Simulation summary

r²SCAN+rVV10 run on La3Bi2Te (space group P-3m1), (11-20) surface, 9.2 Å film finished: E_surf = 1.03 J m⁻²
vdW-DF-C09 run on orthorhombic Al₁₂RhRu (space group Amm2, no. 38), neutral aluminum monovacancy (V(Al)) (next to 9 Al, 1 Rh and 1 Ru), simulation box of 28 atoms finished: electronic density of states near the Fermi level (within about 0.4 eV) = 0.297 states/eV per atom
r²SCAN+rVV10 run on V3Fe2 (space group P4/mmm), (101) surface, 11.2 Å film (remark: doubtful: it includes the strain energy of another functional's geometry) finished: E_surf = 3.12 J m⁻²
r²SCAN run on rhombohedral SrBa₄Te₅ (space group R3̄m, no. 166), neutral fluorine at an interstitial site (Fᵢ), simulation box of 30 atoms finished: maximum host-atom displacement = 0.365 Å
SevenNet-0 (machine-learned potential) run on monoclinic ZnLiRbO₂ (space group C2/m, no. 12) (remark: without LO-TO splitting) finished: highest optical phonon frequency at Γ = 548 cm⁻¹
r²SCAN run on monoclinic AlGa₂InN₂P₂ (space group Pm, no. 6) finished: calculated band-gap energy = 0.00 eV
GGA-PBEsol run on Cd2Hg2SSe3 (space group P3m1), (11-20) surface, 8.6 Å film finished: electron affinity χ = 4.54 eV
MACE-MPA-0 (machine-learned potential) run on monoclinic ZnSnBaSb₂ (space group Cc, no. 9), neutral tin on the zinc site (Sn(Zn)), 30 atoms per supercell, pure elements as reference finished: E_f = 0.33 eV
GGA-PBEsol run on CsO2Cl (space group Cmcm), (100) surface, 6.5 Å film finished: electron affinity χ = 1.89 eV
SevenNet-l3i5 (machine-learned potential) run on trigonal Hf₄S₄Se₃Te (space group P3m1, no. 156), substitutional chlorine impurity at the sulfur site (Cl(S)) (site 1 of 4), site fraction 1/12 (remark: doubtful: it includes the strain energy of another functional's geometry) finished: substitutional energy = -0.20 eV
PET-OMat-S (machine-learned potential) run on Co5NiCu (space group R3m), (11-20) surface, 4.9 Å film finished: E_surf = 2.33 J m⁻²
HSE06+D3(BJ) run on monoclinic PtSnS₃Se (space group Cm, no. 8), free-standing 2D crystal, 2 layers thick (remark: doubtful) finished: ionization energy = 6.80 eV
r²SCAN+D3(BJ) run on rhombohedral Ag₃Rb₂FrAs₂ (space group R3̄m, no. 166), substitutional selenium impurity at the arsenic site (Se(As)), site fraction 1/8 (remark: doubtful) finished: substitutional energy = -0.19 eV
rVV10 run on TaW2MoS8 (space group Cm), neutral Mo-on-W antisite (site 2 of 2), 24-atom cell (remark: doubtful: it relaxed to a cell whose proportions differ from the given one's by over 8%) finished: electronic density of states near the Fermi level (within about 0.4 eV) = 0.276 states/eV per atom
r²SCAN run on cubic YBaB₁₂ (space group Fm3̄m, no. 225), neutral boron monovacancy (V(B)), simulation box of 56 atoms finished: mean radial displacement of the defect's first coordination shell (positive outward) = 0.019 Å, maximum host-atom displacement = 0.343 Å
r²SCAN run on Ge2N2O (space group Cmc21), In substituting for Ge, 1 in 16 finished: total magnetization of the cell = 1 Bohr magnetons, maximum local spin moment = 0.263 Bohr magnetons
GGA-PBEsol run on hexagonal Sc₅Te₃ (space group P6₃/mcm, no. 193) finished: electronic density of states near the Fermi level (within about 0.4 eV) = 0.854 states/eV per atom, arithmetic mean of the Voigt and Reuss shear moduli = 32.14 GPa, Young's modulus E in the Hill approximation = 84.66 GPa, C11 = 130.3 GPa, C12 = 70.30 GPa, C13 = 34.52 GPa
EV93 run on rhombohedral Al₃In₂Sc₃N₈ (space group R3m, no. 160), substitutional zirconium impurity at the scandium site (Zr(Sc)) (site 3 of 3), with 16.7% zirconium (remark: doubtful) finished: total magnetization of the cell = 0.261 Bohr magnetons, maximum local spin moment = 0.109 Bohr magnetons
r²SCAN run on tetragonal Bi₂RhY (space group P4/nmm, no. 129), (100) surface plane, 11.3 Å thick film finished: E_surf = 0.65 J m⁻²
SevenNet-0 (machine-learned potential) run on tetragonal BiMg₈ (space group I4/mmm, no. 139), (100) surface plane, 14.6 Å thick film finished: E_surf = 0.52 J m⁻²
rev-vdW-DF2 run on rhombohedral In₃Se (space group R3̄m, no. 166), (112̄0) surface plane, 5.9 Å thick film finished: electronic density of states near the Fermi level (within about 0.2 eV) = 0.278 states/eV per atom
GGA-PBEsol run on Cs2AgF5 (space group P4/mmm) finished: arithmetic mean of the Voigt and Reuss shear moduli = 7.95 GPa, Young's modulus E in the Hill approximation = 20.87 GPa, C11 = 30.57 GPa, C12 = 5.29 GPa, C13 = 15.75 GPa, C33 = 40.01 GPa
HISS+SOC run on orthorhombic BiAlO₄ (space group Cmmm, no. 65) finished: calculated band-gap energy = 2.41 eV
r²SCAN+D3(BJ) run on orthorhombic In₃BP₄ (space group Pmm2, no. 25) (remark: doubtful: it includes the strain energy of another functional's geometry) finished: ΔHf = -0.17 eV per atom